First-principles data

Compound & Symmetry & System & Theory & Remark & Result \\
\hline
SrIrZnSn & R3m & Pb(Sn) center, 1 out of 8 & PBEsol & - & near-Fermi-level density of states (DOS, window half-width ≈ 0.4 eV) 0.460 states/eV per atom \\
SrRuIrSi2(100) slab & I-4m2 & 12.5 Å thick film & LDA & - & calculated E_g 0.00 eV \\
FeCoNi2Pt4 & I4/mmm & - & PBEsol & doubtful: the cell and its end members may not have kept one structure & mixing energy relative to FeCoPt6 and FeCoNi6 in the Fm-3m structure -42.76 meV/atom \\
Hf3Zr3AuSb2(10-10) slab & P-62m & 13.3 Å thick film & r²SCAN+SOC & - & near-Fermi-level density of states (DOS, window half-width ≈ 0.2 eV) 0.948 states/eV per atom \\